Calculated properties

r2SCAN+U gives Fe4NiO12Ti3 (P-1, triclinic) a calculated electronic band gap of 1.67 eV.
HSE gives BiK (P2_1/c, monoclinic) a calculated electronic band gap of 0.81 eV.
Experiment gives CsH2PO4 (P21/m) a density of 3.304 g/cm³ (298 K). r²SCAN predicts that cesium dihydrogen phosphate (P2_1, monoclinic) has a density of 3.25 g/cm3, a signed distance to the hull of all other phases (positive above) of -19 meV atom⁻¹ and an E_coh per atom of 4.48 eV atom⁻¹.
PBE+U gives ferric titanate (C2/c, monoclinic) a net magnetic moment μ of 0.00 μB per atom.